Calculated properties

Task: estimate the r2SCAN+rVV10 result for the reaction HfCpCl3 → Hf(C5H5)Cl2* + Cl* (opening one of the surface's Si-Si bonds; HfCpCl3 = trichloro(cyclopentadienyl)hafnium) on Si(100)-(2×1), with one H on each dimer atom (1.18 nm² cell).
Answer: Hf–Si separation at the saddle point for the bond that forms 2.99 Å, Cl–Si separation at the saddle point for the bond that forms 2.25 Å, d_TS(Hf–Cl) of the bond cleaved in the reaction 2.73 Å, interatomic Si–Si distance at the TS for a bond that breaks 2.87 Å and lower bound for the imaginary normal-mode frequency of the first-order saddle point 140 cm^-1